Computed values

- ordered Hf0.5Zr0.5O2 [Pc], complex of substitutional magnesium on the hafnium site and substitutional tungsten on the hafnium site (MgHf–WHf), polar orthorhombic phase, Hf and Zr in alternate (001) planes, charge -1, spin 1/2, about C1 symmetry, nucleus: Zr with 7 O at 2.02 to 2.26 Å, 3.44 Å from the atom with the most spin: r²SCAN on HSE06 geometries (remark: hardly checked against measurements for such a metal; the isotropic part lacks core polarization; in a test radical the isotropic part was over 25% off the all-electron value) ⁹¹Zr anisotropic hyperfine coupling constant b (A∥ = a + 2b) 0.54 MHz
- zircon-type ZrSiO4, substitutional phosphorus on the silicon site (PSi), charge -2, spin 1/2, about C1 symmetry, nucleus: Zr with 8 O at 2.10 to 2.34 Å, 3.1 Å from the atom with the most spin: HSE06 (remark: this charge is never the stable one; the isotropic part lacks core polarization) ⁹¹Zr anisotropic hyperfine coupling constant b (A∥ = a + 2b) -1.24 MHz